Calculated properties

When the (110) surface of delta′-Ti2N [I41/amd] (7.3 Å film) is calculated with DFT (PBE) (remark: doubtful: it includes the strain energy of another functional's geometry), the E$_{surf}$ is 2.72 J/m2.

When the (11$\bar{2}$0) facet of BaSrNF [R3m] (thickness t = 5.8 Å) is calculated with DFT (PBEsol), the E$_{surf}$ is 0.83 J/m2.

When the (010) surface of Ga [Cmce] (7.6 Å film) is calculated with DFT (PBEsol), the E$_{surf}$ is 0.91 J/m2. When Ga (Cmce) is measured, the mean surface energy is 0.77 J/m² (293 K).

We ran r2SCAN meta-GGA on the (11-20) surface of HgZnSSe [P3m1] (8.1 Å film) and found that its E$_{surf}$ is 0.26 J/m2.

We ran SCAN on the (100) facet of Si$_{5}$C [Imm2] (thickness t = 7.1 Å) (remark: doubtful: it includes the strain energy of another functional's geometry) and found that its E$_{surf}$ is 1.49 J/m2.

When the (010) surface of FeB-type TiSi [Pnma] (3.6 Å film) is calculated with DFT (PBEsol), the E$_{surf}$ is 2.22 J/m2.

When the (110) facet of V$_{2}$CN [P4/mmm] (thickness t = 6.2 Å) is calculated with PET-OMAD-S (machine-learned potential), the E$_{surf}$ is 1.03 J/m2.

When the (110) facet of tetragonal barium peroxide (thickness t = 10.7 Å) is calculated with r2SCAN meta-GGA, the E$_{surf}$ is 0.49 J/m2.

When the (001) facet of W$_{2}$MoSi$_{6}$ [Immm] (thickness t = 9.7 Å) is calculated with PET-OMAD-S (machine-learned potential), the E$_{surf}$ is 2.84 J/m2.

When the (001) facet of fcc copper (thickness t = 8.9 Å) is calculated with EAM (force field), the E$_{surf}$ is 1.29 J/m2. When Cu (Fm-3m) is measured, the mean surface energy is 1.65 J/m² (solid-vapour).

We ran MACE-MPA-0 (machine-learned potential) on the (100) surface of HfVO4 [P-421m] (4.7 Å film) and found that its E$_{surf}$ is 0.84 J/m2.

We ran revPBE on the (111) surface of AuCu3-type ScIn3 [Pm-3m] (12.9 Å film) (remark: doubtful: it includes the strain energy of another functional's geometry) and found that its E$_{surf}$ is 0.39 J/m2.

When the (11$\bar{2}$0) facet of Ga$_{2}$O$_{3}$ (gallia) [R$\bar{3}$] (thickness t = 7.6 Å) is calculated with MACE-MPA-0 (machine-learned potential), the E$_{surf}$ is 0.96 J/m2.

We ran AM05 on the (010) facet of TaNbO$_{5}$ [Cm] (thickness t = 3.8 Å) (remark: doubtful: it includes the strain energy of another functional's geometry) and found that its E$_{surf}$ is 0.58 J/m2.

We ran DFT (PBEsol) on the (100) facet of Si$_{3}$CGe$_{2}$ [Imm2] (thickness t = 7.2 Å) and found that its E$_{surf}$ is 1.15 J/m2.

We ran DFT (PBE) on the (11$\bar{2}$0) facet of ordered Hf$_{0.5}$Zr$_{0.5}$NiSn [R3m] (thickness t = 4.2 Å) (remark: doubtful: it includes the strain energy of another functional's geometry) and found that its E$_{surf}$ is 1.84 J/m2.

We ran DFT (PBEsol) on the (11-20) surface of MgZnSe2 [P3m1] (6.1 Å film) and found that its E$_{surf}$ is 0.43 J/m2.

When the (100) facet of Ga$_{6}$P$_{5}$As [C2] (thickness t = 5.9 Å) is calculated with DFT (PBE), the E$_{surf}$ is 0.78 J/m2.

When the (11$\bar{2}$0) facet of LiGaS$_{2}$ (lithium gallium sulfide) [P3m1] (thickness t = 7.6 Å) is calculated with DFT (PBEsol), the E$_{surf}$ is 0.30 J/m2.

When the (100) facet of SrAgCoAs$_{2}$ [P4/nmm] (thickness t = 6.5 Å) is calculated with PET-OMat-S (machine-learned potential), the E$_{surf}$ is 0.76 J/m2.

When the (110) surface of TiTaRu2 [P4/mmm] (6.6 Å film) is calculated with DFT (PBEsol) (remark: doubtful: it includes the strain energy of another functional's geometry), the E$_{surf}$ is 2.61 J/m2.

We ran PBEsol+D3(BJ) on the (11$\bar{2}$0) facet of HgInAlO$_{4}$ [R3m] (thickness t = 8.4 Å) (remark: doubtful: it includes the strain energy of another functional's geometry) and found that its E$_{surf}$ is 1.51 J/m2.

When the (110) facet of LuAuSn [F$\bar{4}$3m] (thickness t = 9.3 Å) is calculated with DFT (PBE) (remark: doubtful: it includes the strain energy of another functional's geometry), the E$_{surf}$ is 1.32 J/m2.

We ran MACE-MPA-0 (machine-learned potential) on the (001) surface of Hf2ZrCN2 [I4/mmm] (13.9 Å film) and found that its E$_{surf}$ is 1.38 J/m2.

When the (010) facet of Nb$_{2}$WVO$_{8}$ [Cmm2] (thickness t = 10.2 Å) is calculated with revPBE (remark: not the ground state; doubtful: it includes the strain energy of another functional's geometry), the E$_{surf}$ is 0.81 J/m2.

When the (010) surface of Ge2STe [Cm] (4.0 Å film) is calculated with optB88-vdW (remark: doubtful: it includes the strain energy of another functional's geometry), the E$_{surf}$ is 0.34 J/m2.

We ran DFT (PBEsol) on the (100) surface of GaAl2As3 [Imm2] (8.0 Å film) and found that its E$_{surf}$ is 0.76 J/m2.

We ran DFT (PBE) on the (11$\bar{2}$0) facet of ZnLa$_{2}$P$_{2}$Te [P$\bar{6}$m2] (thickness t = 9.2 Å) and found that its E$_{surf}$ is 0.56 J/m2.

We ran DFT (PBE) on the (11$\bar{2}$0) facet of NaBiS$_{2}$ (sodium bismuth sulfide) [R$\bar{3}$m] (thickness t = 16.3 Å) and found that its E$_{surf}$ is 0.42 J/m2.

When the (110) facet of ordered K$_{0.5}$Na$_{0.5}$Au [P4/mmm] (thickness t = 10.7 Å) is calculated with PET-OMAD-S (machine-learned potential), the E$_{surf}$ is 0.18 J/m2.

We ran PET-MAD-S 1.6 (machine-learned potential) on the (100) facet of ordered Ga$_{0.8}$Al$_{0.2}$P [I$\bar{4}$m2] (thickness t = 7.7 Å) and found that its E$_{surf}$ is 0.90 J/m2.

We ran DFT (PBE) on the (001) facet of WRuO$_{4}$ [P$\bar{4}$2$_{1}$m] (thickness t = 5.7 Å) (remark: doubtful: it includes the strain energy of another functional's geometry) and found that its E$_{surf}$ is 1.54 J/m2.